Simulation summary

Mg2AgAl3 [R-3m] / DFT (r2SCAN) (remark: metallic, and in good metals electrons carry most of the heat) / bulk over shear modulus 2.68 / longitudinal sound speed 5.53 km/s / transverse sound speed 2.76 km/s / mean sound speed 3.10 km/s / Debye temperature 350 K / minimum lattice thermal conductivity 0.89 W/(m K)
CuTbS2 [P21/c] / DFT (r2SCAN) / bulk over shear modulus 1.92 / longitudinal sound speed 4.84 km/s / transverse sound speed 2.68 km/s / mean sound speed 2.99 km/s / Debye temperature 335 K / minimum lattice thermal conductivity 0.81 W/(m K)
MgLiKS2 [I-4m2] / DFT (r2SCAN) / bulk over shear modulus 2.30 / longitudinal sound speed 4.71 km/s / transverse sound speed 2.47 km/s / mean sound speed 2.77 km/s / Debye temperature 293 K / minimum lattice thermal conductivity 0.68 W/(m K)
MgCa4S5 [Immm] / DFT (r2SCAN) / bulk over shear modulus 1.46 / longitudinal sound speed 6.86 km/s / transverse sound speed 4.10 km/s / mean sound speed 4.54 km/s / Debye temperature 482 K / minimum lattice thermal conductivity 1.1 W/(m K)
HoMnGe [Pnma] / DFT (r2SCAN) (remark: metallic, and in good metals electrons carry most of the heat) / bulk over shear modulus 1.58 / longitudinal sound speed 4.33 km/s / transverse sound speed 2.54 km/s / mean sound speed 2.81 km/s / Debye temperature 311 K / minimum lattice thermal conductivity 0.72 W/(m K)
CoCuAs2O7 [P1] / r2SCAN+U / bulk over shear modulus 2.35 / longitudinal sound speed 5.92 km/s / transverse sound speed 3.09 km/s / mean sound speed 3.46 km/s / Debye temperature 449 K / minimum lattice thermal conductivity 1.3 W/(m K)
GaCo2Sc2 [Immm] / DFT (r2SCAN) (remark: metallic, and in good metals electrons carry most of the heat) / bulk over shear modulus 2.40 / longitudinal sound speed 5.53 km/s / transverse sound speed 2.86 km/s / mean sound speed 3.20 km/s / Debye temperature 381 K / minimum lattice thermal conductivity 1.0 W/(m K)
Zn3Au2Ba [C2/m] / DFT (r2SCAN) (remark: metallic, and in good metals electrons carry most of the heat) / bulk over shear modulus 4.03 / longitudinal sound speed 2.94 km/s / transverse sound speed 1.27 km/s / mean sound speed 1.43 km/s / Debye temperature 153 K / minimum lattice thermal conductivity 0.39 W/(m K)